Q: What does r²SCAN give for AlBa3Sb3 (Cmce)?
A: The density ρ is 4.87 g/cm^3, the E_hull (compound itself excluded from the hull) is -38 meV/atom and the E_coh is 3.62 eV/atom.
As measured, it has a density of 4.998 g/cm³ (orthorhombic, calculated from the unit cell, X-ray diffraction).